{"formula": "Ti2Cu3", "sg": "I4/mmm", "case": "-0.5% biaxial strain in the (001) plane", "xc": "EAM (force field)", "E_strain [meV/atom]": 0.103, "direction-averaged in-plane stress σ_ip (positive for tension) [GPa]": -0.256}
{"formula": "LaLuTa2N4O2", "sg": "Fmm2", "xc": "DFT-PBEsol", "volume [Å^3/atom]": 12.4}